First-principles data

1. Sr$_2$CaMoO$_6$ (Pmmn, No. 59): HSE06 high-frequency dielectric constant 3.94, optical index n 1.98, double refraction 0.059, reflectivity below the band gap 0.109, high-frequency polarizability α$_∞$ 16.8 Å³ per formula unit
2. SrCa2Ti2O7 (I4/mmm): r2SCAN high-frequency dielectric constant 4.94, optical index n 2.22, double refraction 0.016, reflectivity below the band gap 0.144, high-frequency polarizability α$_∞$ 19.9 Å³ per formula unit, highest polar LO phonon frequency 791 1/cm
3. In$_2$TeO$_6$ (P321, No. 150): r2SCAN high-frequency dielectric constant 4.01, ε$_{ion}$ 7.43, optical index n 2.00, double refraction 0.050, reflectivity below the band gap 0.112, high-frequency polarizability α$_∞$ 13.3 Å³ per formula unit
4. Ba$_3$Al$_{10}$GeO$_{20}$ (C2/m, No. 12): HSE06 high-frequency dielectric constant 2.94, optical index n 1.71, double refraction 0.028, reflectivity below the band gap 0.069, high-frequency polarizability α$_∞$ 39.2 Å³ per formula unit